DFT results

LiBa₃RuIrO₉ [P6₃mc] / r2SCAN meta-GGA / electrons per atom (filled shells, O 2p): 5.0 / band centre from the valence band top (filled shells, O 2p): -3.04 eV
Ti2Co2Ni [Cmcm] / r2SCAN meta-GGA / states at the Fermi level per eV per atom of its element (Ti 3d): 0.61 / states at the Fermi level per eV per atom of its element (Co 3d): 0.36 / states at the Fermi level per eV per atom of its element (Ni 3d): 0.39
NaCr3V2Se8 [C2/m] / r2SCAN meta-GGA / electron density of states mass: 0.78 m_e / effective density of conduction states at 300 K: 1.7e+19 per cm³ / distance to the next conduction band of its spin: 0.20 eV / distance to the conduction bottom of the other spin: 0.62 eV / hole mass: 1.7 m_e / hole density of states mass: 2.6 m_e
ScIrSn [P63/mmc] / r2SCAN meta-GGA / states at the Fermi level per eV per atom of its element (Sc 3d): 0.39 / states at the Fermi level per eV per atom of its element (Ir 5d): 0.41 / states at the Fermi level per eV per atom of its element (Sn 5s): 0.020 / states at the Fermi level per eV per atom of its element (Sn 5p): 0.26
CsK(H₆TeO₆)(SO₄) [P2₁/c] / r2SCAN meta-GGA / field gradient Vzz (Cs): -3.51 ×10²¹ V/m² / field gradient's asymmetry (Cs): 0.63 / quadrupole coupling size (Cs): 0.291 MHz / highest NQR line (Cs): 0.060 MHz / field gradient Vzz (K): -1.57 ×10²¹ V/m² / field gradient's asymmetry (K): 0.48
Sc₃CO₂ [Immm] / r2SCAN meta-GGA / permittivity at 633 nm (ε1): 1.9 / permittivity at 633 nm (ε2): 1.1
Y₂Ni₅Si₄ [Fmmm] / r2SCAN meta-GGA / unscreened plasma energy of free electrons: 3.78 eV / least unscreened plasma energy over polarisations: 3.43 eV / lowest plasmon: 17.44 eV / sunlight absorbed by an opaque piece: 46 % / daylight through a 10 nm film: 43 % / width of hyperbolic range: 0.00 eV
RbGdZnS₃ [Cmcm] / r²SCAN+rVV10 / electron density of states mass: 1.6 m_e / effective density of conduction states at 300 K: 5.2e+19 per cm³ / distance to the next conduction band of its spin: 0.02 eV / hole mass: 1.0 m_e / hole density of states mass: 1.8 m_e / effective density of valence states at 300 K: 6.2e+19 per cm³
AlPuF₆ [Fm3̄m] / r²SCAN+U / mean Bader basin volume (Al): 3.0 Å³ / mean Bader basin volume (Pu): 19.6 Å³ / mean Bader basin volume (F): 16.5 Å³
TlIn₅S₈ [Cm] / r²SCAN shifted to the HSE06 gap / calculated onset above band gap: 0.18 eV / onset of direct absorption at 10 per μm: 3.18 eV / direct absorption at 589 nm: 0.00 per μm / efficiency of an ideal solar cell 0.5 μm thick by direct absorption: 7.9 %
BaAuGe₂ [Cmcm] / r2SCAN meta-GGA / permittivity at 633 nm (ε1): 0.36 / permittivity at 633 nm (ε2): 13
Sr3Fe2GeO9 [P-3m1] / r²SCAN+U / hydrostatic bulk modulus: 162 GPa
La₃AuIn₂ [P4/mmm] / r2SCAN meta-GGA / field gradient Vzz (In): -11.0 ×10²¹ V/m² / field gradient's asymmetry (In): 0.00 / quadrupole coupling size (In): 205 MHz / highest NQR line (In): 34.1 MHz
Ag₈OF₆ [R3̄] / r2SCAN meta-GGA / colour CIELAB (L*): 50 / colour CIELAB (a*): 2 / colour CIELAB (b*): 5 / colour CIELAB (C*): 5
Pd9AuSb2 [P4/mmm] / r2SCAN meta-GGA / electrons per atom (filled shells, Pd 4d): 9.4 / band centre from the Fermi level (filled shells, Pd 4d): -2.57 eV / electrons per atom (filled shells, Au 5d): 9.7 / band centre from the Fermi level (filled shells, Au 5d): -3.89 eV / electrons per atom (filled shells, Sb 5s): 1.6 / band centre from the Fermi level (filled shells, Sb 5s): -9.85 eV
Co₄PtGa₅ [P4/mmm] / r2SCAN meta-GGA / states at the Fermi level per eV per atom of its element (Co 3d): 0.47 / states at the Fermi level per eV per atom of its element (Pt 5d): 0.38 / states at the Fermi level per eV per atom of its element (Ga 4s): 0.020 / states at the Fermi level per eV per atom of its element (Ga 4p): 0.14
Sc₂CrPd₉ [P4/mmm] / r2SCAN meta-GGA / mean Bader basin volume (Sc): 9.8 Å³ / mean Bader basin volume (Cr): 11.0 Å³ / mean Bader basin volume (Pd): 17.1 Å³
Y4Pt3Ga [Pmm2] / r2SCAN meta-GGA / unscreened plasma energy of free electrons: 3.45 eV / least unscreened plasma energy over polarisations: 1.97 eV / lowest plasmon: 12.92 eV / plasmonic quality −ε1/ε2 at 633 nm: 0.36 / sunlight absorbed by an opaque piece: 42 % / daylight through a 10 nm film: 35 %
Na4Sn3S8 [C2/c] / r2SCAN meta-GGA / hole mass (along b): 3.8 m_e / hole mass (at 20° from the normal to the bc plane): 6.2 m_e / hole mass (at 20° from c): 17 m_e
Ag5In2F12 [C2/m] / r2SCAN meta-GGA / magnetisation: 0.044 T
TlErF₄ [Cmcm] / r2SCAN meta-GGA / electrons per atom (filled shells, Tl 6s): 1.9 / band centre from the valence band top (filled shells, Tl 6s): -1.64 eV / electrons per atom (filled shells, Tl 6p): 0.3 / band centre from the valence band top (filled shells, Tl 6p): -2.46 eV / electrons per atom (filled shells, Er 5d): 1.0 / band centre from the valence band top (filled shells, Er 5d): -3.52 eV
Y₆AsSe₅ [C2/m] / r2SCAN meta-GGA / interband ε2 (0.5 eV): 76 / interband ε2 (0.75 eV): 15 / interband ε2 (1 eV): 5.6 / interband ε2 (1.25 eV): 3.1 / interband ε2 (1.5 eV): 2.2 / interband ε2 (2 eV): 1.6
TaCrMn [Imma] / r2SCAN meta-GGA / sizes of spin moments (with spin-orbit coupling, Mn): 2.14 μB
Ti₂VIr₂CuAl₂ [P4̄m2] / r2SCAN meta-GGA / states at the Fermi level: 0.23 per eV per atom
Sn2P5O15 [Pc] / r2SCAN meta-GGA / elastic constant (C44): 31.2 GPa / elastic constant (C55): 25.8 GPa / elastic constant (C66): 13.5 GPa / elastic constant (C15): -13.4 GPa / elastic constant (C25): -2.3 GPa / elastic constant (C35): -14.4 GPa
C₂₈H₂₉ClCuN₃O₄ [P1] / r²SCAN+rVV10 / field gradient Vzz (Cu): -6.17 ×10²¹ V/m² / field gradient's asymmetry (Cu): 0.35 / quadrupole coupling size (Cu): 32.8 MHz / highest NQR line (Cu): 16.7 MHz / field gradient Vzz (Cl): -0.24 ×10²¹ V/m² / field gradient's asymmetry (Cl): 0.88
ordered Rb₁.₅Li₀.₅S [Ibam] / r²SCAN+rVV10 / formation energy: -1.3 eV per atom
Ca₂Cu₃AuSn₄ [P4̄m2] / r2SCAN meta-GGA / width of hyperbolic range: 0.00 eV / mean interband ε2 from 800 to 2500 nm: 28
V₆MnFe [Pm3̄] / r2SCAN meta-GGA / magnetisation: 0.19 T / spin polarisation at Fermi level: -17 %
C₁₆H₁₅NO₂ [P1̄] / r2SCAN meta-GGA / r2SCAN gap without the coupling: 2.41 eV
FeCo₇ [P4/mmm] / r2SCAN meta-GGA / states at the Fermi level: 0.69 per eV per atom
Ho₂Cu₂O₂SeS [P4mm] / r2SCAN meta-GGA / formation energy: -2.3 eV per atom